crystal & symmetry & case & method & remark & result & measured \\
\hline
CuHfZr₂ & P4/mmm & - & HISS & - & DOS near EF (about ±0.2 eV) 0.524 states/eV per atom; average Fermi velocity 3.118 10⁵ m/s & - \\
AlCa₃ & Pm3̄m & - & PBEsol & doubtful & DOS near EF (about ±0.2 eV) 1.414 states/eV per atom & - \\
Ba₂IrNZn & P4/mmm & - & BEEF-vdW & - & DOS near EF (about ±0.2 eV) 0.505 states/eV per atom & - \\
AlGa₂Zr₆ & P6̄2m & - & r2SCAN & - & DOS near EF (about ±0.2 eV) 1.087 states/eV per atom & - \\
Al₂As₂InP & Immm & on the lattice of GaAl2PAs2 & r2SCAN & - & DOS near EF (about ±0.2 eV) 0.317 states/eV per atom & - \\
antiperovskite tetramanganese nitride & - & at 6 GPa & r2SCAN & - & DOS near EF (about ±0.2 eV) 0.915 states/eV per atom; spin polarization ratio near the Fermi energy -31.90 %; maximum site-projected spin moment 3.904 μ_B & Mn4N (Pm-3m) at ambient pressure: ordered moment 3.7 μB (for Mn, 300 K, corner Mn site, neutron diffraction) \\
BaAu2 & P6/mmm & - & optB88-vdW & - & DOS near EF (about ±0.2 eV) 0.314 states/eV per atom & - \\
niobium diselenide (NbSe₂) & P6₃/mmc & on the lattice of CuSe2 & HSE06 & - & DOS near EF (about ±0.2 eV) 0.737 states/eV per atom & - \\
CrNb₂Ru & Fm3̄m & - & HSE06 & - & DOS near EF (about ±0.2 eV) 0.273 states/eV per atom & - \\
WP2 & C2/m & -3% biaxial strain in the (100) plane & LDA & - & DOS near EF (about ±0.2 eV) 0.310 states/eV per atom & - \\
GeNi₂Si₅Sr₂ & Amm2 & at 2 GPa & r2SCAN+rVV10 & - & DOS near EF (about ±0.2 eV) 0.285 states/eV per atom & - \\
ZrIrZnIn & F-43m & +1% uniaxial strain along [110] & WC & - & DOS near EF (about ±0.2 eV) 0.240 states/eV per atom; average Fermi velocity 2.701 10⁵ m/s & - \\
Ta4Nb4MnFe & Cmmm & +2.4% uniaxial strain along [010], other dimensions held & vdW-DF-cx & - & DOS near EF (about ±0.2 eV) 0.796 states/eV per atom & - \\
Ti3FeRh2 & P4/mmm & on the lattice of Zr3FeRh2 & r2SCAN & doubtful & DOS near EF (about ±0.2 eV) 0.977 states/eV per atom; spin polarization ratio near the Fermi energy 1.77 %; maximum site-projected spin moment 2.685 μ_B & - \\
Ti4Ga3 & P6/mmm & - & PBEsol & - & DOS near EF (about ±0.2 eV) 0.427 states/eV per atom; G_VRH 103.0 GPa; Young's modulus E in the Hill approximation 244.7 GPa; elastic stiffness constant C11 274.3 GPa; elastic stiffness constant C12 54.24 GPa; elastic stiffness constant C13 66.31 GPa & - \\
Ta2Cr3Mn & R-3m & - & r2SCAN+rVV10 & - & DOS near EF (about ±0.2 eV) 1.220 states/eV per atom & - \\